DFT results

DFT-r2SCAN predicts that a free-standing [111] NW (diameter 1.97 nm) of Ta (tantalum) (space group Im-3m, no. 229) (48 atoms per repeat, in a competing spin state with moments of up to 0.2 μB that sum to 0.01 μB) (remark: its moments are unsure) has a relative energy per 48-atom cell (above its nonmagnetic state) of -0.018 eV.